First-principles data

Crystal	System	Theory	Remark	Transition-state energy relative to the adsorbed reactant [eV]	Transition-state energy relative to the gas-phase reactant [eV]
the reaction Pt(CH3)2(cod)* → Pt(cyclo[CH2CH2CHCHCH2CHCHCH])(CH3)2* + H* on Si-terminated PtSi(011) (axes b < a < c)	cod: 1,5-cyclooctadiene	rev-vdW-DF2	this method missed its lab check; it probably has a faster way to split	1.35	-0.68